Simulation summary

Task: estimate the MACE-MPA-0 (machine-learned potential) result for a (100)-oriented Ag3Mg4 surface (I4/mmm) (8.3 Å film).
Answer: E_surf 0.9 J m⁻²

Q: What does PET-MAD-S 1.6 (machine-learned potential) give for Ga incorporated on the B sublattice (Ga_B) in PtRh2MgB (P4/mmm) (1 in 8)?
A: The substitution energy is 1.3 eV.